initially unpassivated ZrN(100) with oxygen adsorbed to an areal density of 1.2 atoms/nm², removal of one surface atom as NO(g), 0.84 nm² cell by rev-vdW-DF2//r2SCAN+rVV10 (remark: not checked against measurements; a rebuilt layer, which a real surface needn't reach; an upper bound) -> energy required for removal at the least strongly held site found, any ligands being taken from the surface 7.76 eV
initially bare amorphous Al2O3, after adsorbing 9.9 HBr per nm², removal of one surface atom as AlBr3(g), 1.11 nm² cell by HSE06//r2SCAN+rVV10 (remark: not checked against measurements; a rebuilt layer, which a real surface needn't reach; an upper bound; one patch of a glass that a learned potential made) -> energy required for removal at the least strongly held site found, any ligands being taken from the surface 1.02 eV
diamond(100)-(2×1), with one H on each dimer atom, after adsorbing 2.0 O per nm², removal of one surface atom as CO2(g), 1.01 nm² cell by r2SCAN+rVV10 (remark: not checked against measurements; a rebuilt layer, which a real surface needn't reach; an upper bound) -> energy required for removal at the least strongly held site found, any ligands being taken from the surface 2.20 eV
Ge(100)-(2×1), with one OH and one H on each dimer, and every OH on the same side of the row, after replacing 1.6 OH per nm² by F, removal of one surface atom as GeF2(g), 1.28 nm² cell by RPBE//r2SCAN+rVV10 (remark: not checked against measurements; an upper bound) -> energy required for removal at the least strongly held site found, any ligands being taken from the surface 2.17 eV
initially bare Si(100), with buckled dimers (p(2×2)), after adsorbing 1.7 N per nm², removal of one surface atom as Si(g), 1.18 nm² cell by HSE06//r2SCAN+rVV10 (remark: not checked against measurements; a rebuilt layer, which a real surface needn't reach; an upper bound) -> energy required for removal at the least strongly held site found, any ligands being taken from the surface 5.13 eV
clean Pd(111) surface after uptake of 7.6 F atoms/nm², removal of one surface atom as Pd(g), 0.79 nm² cell by rev-vdW-DF2//r2SCAN+rVV10 (remark: not checked against measurements; a rebuilt layer, which a real surface needn't reach; an upper bound; its electronic state is in doubt; r2SCAN+rVV10's magnetism here may be an artefact) -> energy required for removal at the least strongly held site found, any ligands being taken from the surface 4.36 eV
fluorinated monoclinic ZrO<sub>2</sub> (001) slab, 7.5 bridging F per nm², 5.6 O per nm² replaced by 2 F each, removal of one surface atom as ZrF4(g), 1.07 nm² cell by RPBE//r2SCAN+rVV10 (remark: not checked against measurements; an upper bound) -> energy required for removal at the least strongly held site found, any ligands being taken from the surface 0.13 eV
rearranged amorphous SiO<sub>2</sub> surface with free OH at an adsorbed HCl coverage of 5.5 nm⁻², removal of one surface atom as H2O(g), 1.45 nm² cell by rev-vdW-DF2//r2SCAN+rVV10 (remark: not checked against measurements; a rebuilt layer, which a real surface needn't reach; an upper bound; one patch of a glass that a learned potential made) -> energy required for removal at the least strongly held site found, any ligands being taken from the surface 1.00 eV
GaN(0001), with OH on three in four of the top Ga atoms and H2O on the rest, after adsorbing 5.7 HCl per nm², removal of one surface atom as NH3(g), 1.05 nm² cell by r2SCAN+rVV10 (remark: not checked against measurements; a rebuilt layer, which a real surface needn't reach; an upper bound; the polar slab has an unscreened field; the starting surface has a lower form) -> energy required for removal at the least strongly held site found, any ligands being taken from the surface 1.60 eV
initially pristine NbN (100), with 5.2 N per nm² replaced by O, removal of one surface atom as NbO(g), 0.78 nm² cell by RPBE//r2SCAN+rVV10 (remark: not checked against measurements; an upper bound; the slab may be too thin) -> energy required for removal at the least strongly held site found, any ligands being taken from the surface 6.04 eV
initially bare Ru(10-10), after adsorbing 13.1 N per nm², removal of one surface atom as Ru(g), 0.92 nm² cell by rev-vdW-DF2//r2SCAN+rVV10 (remark: not checked against measurements; a rebuilt layer, which a real surface needn't reach; an upper bound; r2SCAN+rVV10's magnetism here may be an artefact) -> energy required for removal at the least strongly held site found, any ligands being taken from the surface 7.60 eV
4H polytype SiC(11-20), adsorbed O coverage 29.8 nm⁻² on the initially clean surface, removal of one surface atom as SiO(g), 1.07 nm² cell by HSE06//r2SCAN+rVV10 (remark: not checked against measurements; a rebuilt layer, which a real surface needn't reach; an upper bound) -> energy required for removal at the least strongly held site found, any ligands being taken from the surface 5.93 eV
bare SrO-terminated tetragonal SrTiO<sub>3</sub>(001) after adsorption of 14.9 HF per nm², removal of one surface atom as TiF4(g), 1.21 nm² cell by r2SCAN+rVV10 (remark: not checked against measurements; a rebuilt layer, which a real surface needn't reach; an upper bound) -> energy required for removal at the least strongly held site found, any ligands being taken from the surface 6.43 eV
HBr/SnO<sub>2</sub>(110) (rutile, 4.7 molecules nm⁻² adsorbed on the clean surface), removal of one surface atom as H2O(g), 1.29 nm² cell by r2SCAN+rVV10 (remark: not checked against measurements; an upper bound; sensitive to the slab's thickness) -> energy required for removal at the least strongly held site found, any ligands being taken from the surface 1.49 eV
initially bare cubic TaN(100), after replacing 7.8 N per nm² by 2 O each, removal of one surface atom as TaO(g), 0.77 nm² cell by rev-vdW-DF2//r2SCAN+rVV10 (remark: not checked against measurements; a rebuilt layer, which a real surface needn't reach; an upper bound; r2SCAN+rVV10's magnetism here may be an artefact; the slab may be too thin; the starting surface has a lower form) -> energy required for removal at the least strongly held site found, any ligands being taken from the surface 7.19 eV